* free-standing rutile (P42/mnm) TiO$_2$(110) slab with 4 cation layers, 2×1 in-plane cell, uptake of 1 NH$_3$ per face per 38 Å²: PBEsol on r²SCAN+rVV10 geometries (remark: not checked against measurements; these methods wrongly put other TiO2 phases below rutile) relative energy (bulk P42/mnm rutile plus free NH$_3$ at 0 K taken as zero) 29.0 meV per cation